compound & space group & system & theory & remark & result \\
\hline
TiCuNi4 & R3m & - & OFR2 & - & volume 11 Å3/atom \\
C3 Ti2 W2(001) slab & C2/m, no. 12 & thickness t = 15.4 Å & HISS & doubtful: it includes the strain energy of another functional's geometry & surface energy σ 3.0 J/m2 \\
Nb3 Ti7 & - & (100)-oriented slab, around 13 Å in thickness, indices relative to the ordered structure's axes, outermost Ti exchanged for Ta & GGA-PBEsol & - & average distance from each atom to its closest neighbor 2.657 Å; separation of the outermost nuclei along the surface normal 11.52 Å; distance from a substituted site to the nearest host atom in the film 2.517 Å \\
Mn1 Na1 O4 Rb2(010) slab & P2$_{1}$/m, no. 11 & thickness t = 14.9 Å & r²SCAN+rVV10 & - & ionisation energy 3.9 eV \\